Q: What does r²SCAN give for TaPb2AlO6 (Pmm2)?
A: The formation energy is -2.46 eV/atom.

Q: What does PBE+D3(BJ) give for BiSe (P6_3/mmc)?
A: The formation energy is -0.18 eV/atom.
In experiments on BiSe (P-3m1), the formation enthalpy is -44 kJ/mol, or -0.228 eV/atom (298.15 K, solution calorimetry).

Q: What does SevenNet-0+D3(BJ) (machine-learned potential) give for PrBiTe2Cl2 (P4mm)?
A: The formation energy is -1.36 eV/atom.

Task: estimate the PBE+D3(BJ) result for SnMgN2 (R3m).
Answer: formation energy -0.36 eV/atom

Task: estimate the PBEsol result for Ga6PSb5 (Cm).
Answer: formation energy -0.13 eV/atom

Q: What does PBEsol give for ZnCdMg2O4 (C2/m)?
A: The formation energy is -1.98 eV/atom.

Q: What does PBEsol give for AlCoMoTi (Pmmm) (remark: doubtful: it includes the strain energy of another functional's geometry)?
A: The formation energy is -0.26 eV/atom.

Q: What does LDA give for Sc3BAl2N6 (Amm2) (remark: doubtful: it includes the strain energy of another functional's geometry)?
A: The formation energy is -1.40 eV/atom.

Task: estimate the BLYP result for Sn4PbTe5 (I4/mmm) (remark: doubtful: it includes the strain energy of another functional's geometry).
Answer: formation energy -0.27 eV/atom

Q: What does PBE give for GeAs2S2Te2 (Imm2)?
A: The formation energy is 0.03 eV/atom.

Q: What does PBEsol give for SnWS4 (Cmmm)?
A: The formation energy is -0.28 eV/atom.

Q: What does WC give for MgPbSSe (R3m)?
A: The formation energy is -0.82 eV/atom.